First-principles data

## NaH2N in P-42_1m, no. 113, (001) plane strained biaxially by -1.5%
rMGGAC results
calculated direct band gap: 3.508 eV

## AlGa3P4 in P3m1, +1.8% shear strain between [0001] and [1-100]
hybrid DFT (HSE06) results
calculated direct band gap: 2.276 eV
elastic strain energy: 0.924 meV/atom
τ_shear: 0.804 GPa

## RhAgS2 in R-3m, no. 166, in the AuRhS2 lattice
HISS results
calculated direct band gap: 3.019 eV

## ordered Mg0.75Hg0.25Se in R-3m, no. 166
DFT (LDA) results
remark: doubtful: the gap is so narrow that the bands may be crossed or inverted
calculated direct band gap: 0.410 eV